Within PBE, the (001) surface of TiSiGe [P2/c] (12.0 Å film) is found to have a N(E) within ~0.2 eV of E_F of 0.565 states/eV per atom.

Pb substituting for Tl (Pb(Tl)) (site 1 of 2) in Tl2Cs2Cl3F3 [R3m] (1 in 6) was studied in PBE (remark: doubtful: the moment doesn't fit the electron count, so bands are partly filled on this k-mesh), where its calculated max. energy gap near E_F equals 1.554 eV and its calculated energy of the lowest unoccupied state relative to the highest occupied state equals 0.000 eV.

Zr4PbSnBa2O12 [Amm2] was studied in r2SCAN, where its formation enthalpy equals -3.18 eV atom⁻¹.

Within PBE, Hf substituting for W (Hf(W)) in WGeSi [I4mm] (1 in 9) (remark: doubtful: it includes the strain energy of another functional's geometry) is found to have a substitutional energy of -0.51 eV.

Bi substituting for Ge (Bi(Ge)) in ordered Si0.5Ge0.5 [Imm2] (1 in 16) was studied in r2SCAN (remark: doubtful: it includes the strain energy of another functional's geometry), where its substitutional energy equals 1.40 eV.

CuInSeS [Cc] was studied in r2SCAN, where its average volume per atom equals 22.8 Å^3/atom.

Within MACE-MPA-0 (machine-learned potential), TiSi4C5 [Imm2] is found to have an average volume per atom of 11.1 Å^3/atom.

ordered Al0.75In0.25As [P-43m] was studied in PBEsol, where its electron band mass equals 0.14 mₑ.